crystal, space group, case, theory, remark, result
Ba3 Pt1 Sr2, Immm, -, r²SCAN, -, energy of formation -0.36 eV/atom
Ag2 Ba1 Te2, Pnma, "(010) surface, 6.9 Å film", mBEEF, -, electron affinity 3.09 eV
C6 Hf5 Ta1, C2/m, -, PBEsol, -, bulk modulus 265 GPa
Hf4TeSe3, C2, -, N12-SX, doubtful: it includes the strain energy of another functional's geometry, energy of mixing from HfSe and HfTe in the I41md structure 47.68 meV/atom
Cd5 Hg2 S6 Se1, Imm2, "Cd-site Mn (Mn_Cd) (site 3 of 5), 1 in 10", r²SCAN, -, net spin moment of the cell 5 μB; largest spin moment on one atom 4.377 μB
Ag6 Au3 In2, C2/m, -, HSE06, doubtful: it includes the strain energy of another functional's geometry, energy of formation -0.11 eV/atom
Br1 Cl3 Cs2 Sn1, I4mm, "Sn-site Ga (Ga_Sn), 1 in 5", r²SCAN, doubtful, net spin moment of the cell 0.111 μB; largest spin moment on one atom 0.040 μB
ordered In0.75Ga0.25P0.5Sb0.5, R3m, "(11-20) surface, 8.6 Å film", r2SCAN+D3(BJ)-ATM, -, electron affinity 3.79 eV